{"compound": "HCl on a Ge(100)-(2×1) slab whose dimer atoms each carry one H", "system": "adsorbed without dissociation, 0.78/nm²", "method": "r2SCAN+rVV10", "adsorption-induced deformation energy of the surface [eV]": 0.01, "deformation energy of the adsorbate [eV]": 0.00, "interaction energy of the strained adsorbate and surface in the distortion/interaction analysis [eV]": -0.21, "nonlocal dispersion contribution to the adsorption energy [eV]": -0.12, "ΔZPE of adsorption [eV]": 0.03, "highest harmonic vibrational frequency of the adsorbate [cm^-1]": 2755}
{"compound": "Ru(0001)-p(2×2)-O (θ = 1/4, hcp sites)", "system": "C atom (bonded to 2 H, N and C; C-N 1.46 Å, C-C 1.51 Å; one of 2 alike) of intact adsorbed NEt3, at a coverage of 0.99/nm²", "method": "r2SCAN on r2SCAN+rVV10 geometries", "ground-state QTAIM charge of C [e]": 0.32, "Bader charge of C with the core hole (hole charge included) [e]": -0.73, "Bader electron gain ΔN of the adsorbate in response to core ionization (overestimates the transferred charge)": 0.40}
{"compound": "gaseous RuCl2(NH2)", "system": "name: amidodichlororuthenium", "method": "ωB97M-V//ωB97X-D3(BJ)", "remark": "not checked against measurements", "vertical IE [eV]": 8.87, "first adiabatic ionization energy [eV]": 8.76, "electron affinity (adiabatic) [eV]": 2.66, "vertical detachment energy of the anion [eV]": 3.02}
{"compound": "SiO_ads → O_ads + Si_ads on tetragonal-phase WSi2(112), Si-terminated", "method": "harmonic transition-state theory on rev-vdW-DF2", "remark": "this method missed its lab check on barriers; the surface itself rearranges", "log10 kb (s⁻¹ per site, unit coverages) at 300 °C": 9.6}
{"compound": "hydrogen–tantalum neutral-atom pair in isolation", "system": "different orbitals for different spins, lowest state found", "method": "scalar-relativistic r2SCAN", "spin-squared expectation value ⟨S²⟩ at 0.07 Å": 12, "spin-squared expectation value ⟨S²⟩ at 0.1 Å": 12, "spin-squared expectation value ⟨S²⟩ at 0.125 Å": 12, "spin-squared expectation value ⟨S²⟩ at 0.15 Å": 12, "spin-squared expectation value ⟨S²⟩ at 0.2 Å": 12, "spin-squared expectation value ⟨S²⟩ at 0.25 Å": 12}
{"compound": "InGaZnO4", "space_group": "P2/m", "system": "interstitial F atom adjacent to a W-for-In substitution, cation-ordered supercell, global-minimum configuration found per charge state", "method": "DD-r2SCAN", "remark": "not checked against measurements", "lowest principal value of the force dipole tensor at defect charge q = +2, Fermi level at the top of the valence band (positive when it dilates the crystal) [eV]": 4.3, "intermediate principal double-force moment of the defect (elastic dipole, positive = expansive), charge +2, Fermi level at the top of the valence band [eV]": 9.8, "largest principal elastic dipole component, q = +2, Fermi level referenced to and set at the VBM (positive sign for lattice dilation) [eV]": 17.7}
{"compound": "unsupported 8-cation-layer ZrO2 (-101) slab cleaved from the monoclinic P21/c phase", "system": "adsorbate density 1 NH3/35 Å² on each face", "method": "r2SCAN+rVV10", "remark": "not checked against measurements", "eff. coordination no., cation layer 1 from the surface, avg. of both faces": 5.7, "eff. coordination no., cation layer 2 from the surface, avg. of both faces": 6.8, "eff. coordination no., cation layer 3 from the surface, avg. of both faces": 6.7, "eff. coordination no., cation layer 4 from the surface, avg. of both faces": 6.8}
{"compound": "fragmentation of a C6 chain adsorbed on Ni/Si-terminated NiSi(111) into surface-bound CCCC and C2", "system": "chain-C6: a chain of bare carbon atoms", "method": "harmonic transition-state theory on rev-vdW-DF2", "remark": "this method missed its lab check on barriers; the surface itself rearranges; the saddle has no imaginary mode on a rigid slab; the barrier may be too low, as DFT didn't follow the whole path", "log10 k_fwd (s⁻¹) at 200 °C": 0.4, "log10 k_fwd (s⁻¹) at 300 °C": 2.7, "log10 k_fwd (s⁻¹) at 400 °C": 4.3}
{"compound": "hydroxylated α-cristobalite SiO2(101) with 4.9 single silanols per nm²", "system": "reaction O-SiCl3* + NH3 → O-SiCl2(NH2)* + HCl (co-reactant's ligand exchange; following O-H* + SiCl4 → O-SiCl3* + HCl; the grafted Si is bonded to one O of the surface), slab model with a 1.63 nm² lateral cell", "method": "HSE06-D3(BJ)//r2SCAN+rVV10", "remark": "not checked against measurements", "reaction energy with both reactants and products at infinite separation [eV]": 0.04, "E_rxn at the most stable site found (separated products vs. separated reactants) [eV]": -0.03, "pre-desorption reaction energy, from separated reactants to adsorbed products [eV]": -0.49, "energy required to desorb the gaseous product [eV]": 0.54}
{"compound": "3-layer stack of H-MoTe2 in AbA BcB AbA stacking", "system": "notation starts at the bottom, capitals mark anions, charge added by symmetric dual gating, carriers thermalized at 300 K, structure kept fixed", "method": "LDA", "remark": "not checked against measurements", "layer-resolved carrier fraction (layer 1 from the bottom, ne = 1×10¹³ cm⁻²)": 0.31, "layer-resolved carrier fraction (layer 2 from the bottom, ne = 1×10¹³ cm⁻²)": 0.38, "layer-resolved carrier fraction (layer 3 from the bottom, ne = 1×10¹³ cm⁻²)": 0.31, "layer-resolved carrier fraction (layer 1 from the bottom, ne = 3×10¹³ cm⁻²)": 0.32, "layer-resolved carrier fraction (layer 2 from the bottom, ne = 3×10¹³ cm⁻²)": 0.35, "layer-resolved carrier fraction (layer 3 from the bottom, ne = 3×10¹³ cm⁻²)": 0.32}
{"compound": "bare NiAl(110) surface", "system": "C atom (in C4H10Ga; bonded to 3 H and C; one of 2 alike) of reacted GaEt3 (split into C4H10Ga (on Al and Ni) and C2H5 (on Al and Ni)), at a coverage of 1.08/nm²", "method": "r2SCAN ΔSCF on r2SCAN+rVV10 geometries", "remark": "not checked against measurements; other products may be lower", "C 1s core-electron binding energy shift (ΔCEBE) from C bonded to 3 H and C in an isolated GaEt3 molecule, with the adsorbate-free slab's work function added [eV]": -0.97, "initial-state part of the C 1s shift (relative to C bonded to 3 H and C in gaseous GaEt3, after adding the adsorbate-free surface's work function) [eV]": 0.85, "final-state (screening) part of the C 1s shift (relative to C bonded to 3 H and C in gaseous GaEt3, after adding the adsorbate-free surface's work function) [eV]": -1.82}
{"compound": "Al5Mo", "space_group": "R-3c", "system": "0.2 at% Al above stoichiometry", "method": "RPBE + transition-state theory with r2SCAN vibrations", "remark": "the same calculation in r2SCAN missed its lab check on diffusion in compounds; a lower path may exist", "activation energy for net-transport (non-tracer) diffusion of Mo along the c axis at 300 °C [eV]": 4.32, "base-10 logarithm of the net-transport diffusion coefficient of molybdenum along [001], as distinct from its tracer value, in cm²/s at 100 °C": -60.6, "base-10 logarithm of the net-transport diffusion coefficient of molybdenum along [001], as distinct from its tracer value, in cm²/s at 300 °C": -40.2, "base-10 logarithm of the net-transport diffusion coefficient of molybdenum along [001], as distinct from its tracer value, in cm²/s at 400 °C": -34.6}
{"compound": "Si(111):F with one F per top Si", "system": "etch step (*Si)2SiF2 + HF(g) → (*Si)SiF3 + *SiH (HF breaking the Si-Si back bond; once the site has reacted with 1 F2), periodic surface cell, 1.15 nm² in area", "method": "r2SCAN+rVV10", "remark": "an adsorbed atom starts beneath the surface; other bonds change too", "ZPE correction to the reaction energy (separated reactants → product) [eV]": 0.04}
{"compound": "bare TiN(100)", "system": "reaction TiCl4 → TiCl3* + Cl*, 1.16 nm² cell", "method": "RPBE//r2SCAN+rVV10", "remark": "not checked against measurements; the path was followed in a higher electronic state", "ΔE, separated reactants → adsorbed products [eV]": -1.19}
{"compound": "fluorinated monoclinic HfO2(001), with 7.6 bridging F per nm²", "system": "etch step *HfF2 + *O + HF(g) + H2O(g) → *HfF2-F + *O-H + H2O(g) (HF splitting its H-F bond over HfF2 and O, with H2O as the proton's relay), periodic surface cell, 1.06 nm² in area", "method": "ωB97M-V//r2SCAN+rVV10", "remark": "not checked against measurements; no saddle was found; the barrier from the intact adsorbed state is unknown; the surface is metastable, as it has a lower form", "overall activation barrier including product desorption (maximum energy increase from any state to a subsequent one) [eV]": 0.60}
{"compound": "gaseous ZrCl3(NHEt)", "method": "PBE0-D3(BJ)", "dipole moment μ [D]": 3.46, "HOMO level [eV]": -7.80, "computed ΔE_HOMO-LUMO [eV]": 5.74, "zero-point vibrational energy [kJ/mol]": 224.6, "standard molar entropy at 298 K [J/(mol K)]": 451, "harmonic wavenumber of the strongest infrared band [cm^-1]": 417}